Computed values

| crystal | space group | system | method | remark | ¹⁷⁷Hf principal hyperfine coupling constant (smallest in magnitude) [MHz] | intermediate-magnitude principal value of the ¹⁷⁷Hf hyperfine tensor [MHz] | ¹⁷⁷Hf principal hyperfine coupling constant (largest in magnitude) [MHz] |
|---|---|---|---|---|---|---|---|
| monoclinic HfO2 | P21/c | La on Hf's site next to S on O's site, charge 0, spin 1/2, on the O site with 3 Hf at a mean 2.08 Å, about C1 symmetry, nucleus: Hf with 7 O at 2.05 to 2.26 Å and 1 S at 2.74 Å, 2.74 Å from the atom with the most spin | HSE06 | this charge is never the stable one; the isotropic part lacks core polarization | -10.3 | -11.0 | -11.6 |